Computed values

r2SCAN gives TiWSi4 (Amm2) a density of states within about 0.2 eV of the Fermi level of 0.532 states/eV per atom.
PBEsol predicts that C2 Ge1 Re4 Si1 Y2 (Amm2, No. 38) (-1.2% biaxial strain in the (001) plane) (remark: doubtful: the average over energy may be far from the value at the Fermi level itself, and can even change the other way) has a density of states within about 0.2 eV of the Fermi level of 0.498 states/eV per atom.
r²SCAN+D3(BJ) gives α-AuO2F6 (+4.5% biaxial strain in the (001) plane, other dimensions held) (remark: doubtful: the average over energy may be far from the value at the Fermi level itself, and can even change the other way) a density of states within about 0.2 eV of the Fermi level of 0.749 states/eV per atom.
PBEsol predicts that A15 Mo3Ir (+2.4% biaxial strain in the (001) plane, other dimensions held) has a density of states within about 0.2 eV of the Fermi level of 1.257 states/eV per atom, an energy relative to the unstrained cell of 36.90 meV/atom and a mean in-plane stress, positive in tension of 15.27 GPa.
PBE gives antiperovskite MgCCo3 (Pm-3m) (remark: doubtful) a density of states within about 0.2 eV of the Fermi level of 0.640 states/eV per atom and a spin polarisation near the Fermi level of -56.63 %.
PBE gives the manganese iron arsenide MnFeAs (P-62m, No. 189) (remark: doubtful) a density of states within about 0.2 eV of the Fermi level of 0.423 states/eV per atom and a spin polarisation near the Fermi level of -27.19 %.
PBE predicts that the lanthanum palladium germanide LaPd2Ge2 (I4/mmm, No. 139) (+6.75% shear strain between [100] and [001]) has a density of states within about 0.2 eV of the Fermi level of 0.562 states/eV per atom, an energy relative to the unstrained cell of 13.68 meV/atom and a shear stress of 3.220 GPa.
PBE predicts that the yttrium niobium carbide YNb3C3 (P-6m2, No. 187) (+3% biaxial strain in the (0001) plane) has a density of states within about 0.2 eV of the Fermi level of 1.097 states/eV per atom, an energy relative to the unstrained cell of 11.16 meV/atom and a mean in-plane stress, positive in tension of 1.716 GPa.
PBEsol predicts that bismuth antimonide (F-43m, No. 216) has a density of states within about 0.2 eV of the Fermi level of 0.505 states/eV per atom, a mean Fermi velocity of 5.766 10⁵ m/s and an energy relative to the P2/m structure of 308.6 meV/atom.
WC predicts that columbium (Im-3m, No. 229) has a density of states within about 0.2 eV of the Fermi level of 1.489 states/eV per atom and a mean Fermi velocity of 5.684 10⁵ m/s.
MS2 gives Mn6SnGe (P4/mmm) (remark: not the ground state) a density of states within about 0.2 eV of the Fermi level of 0.658 states/eV per atom, a spin polarisation near the Fermi level of -40.37 % and a largest spin moment on one atom of 2.519 μB.
PBEsol gives the La-Fe compound LaFe2 (Fd-3m, No. 227) (no spin) a density of states within about 0.2 eV of the Fermi level of 2.542 states/eV per atom.
WC predicts that ZrNbSi2 (Pmmm) has a density of states within about 0.2 eV of the Fermi level of 0.571 states/eV per atom.
PBE gives the vanadium niobium nitride VNb3N4 (R-3m, No. 166) (at 4 GPa) a density of states within about 0.2 eV of the Fermi level of 0.610 states/eV per atom.
optB88-vdW gives the tin aluminum nitride Sn3AlN (Pm-3m, No. 221) a density of states within about 0.2 eV of the Fermi level of 0.494 states/eV per atom.
LDA gives Cu1 Hg1 S1 Te1 (P3m1, No. 156) a density of states within about 0.2 eV of the Fermi level of 0.417 states/eV per atom and a mean Fermi velocity of 4.855 10⁵ m/s.